Task: estimate the r2SCAN+rVV10 with HSE06 band edges result for hexagonal BeO(10-10) grown on orthorhombic Ge2ON2(010).
Answer: Ev(BeO) - Ev(Ge2ON2) -1.45 eV and Ec(BeO) - Ec(Ge2ON2) 3.69 eV

Q: What does r2SCAN+rVV10 give for Rh(111) on TiSi(110) (FeB structure) (remark: this method failed its lab check)?
A: The work of separation (WoS) is 4.51 J m⁻², the work of adhesion (limited to the metal's work of cohesion) is 4.51 J m⁻² and the contact angle is 46 degrees.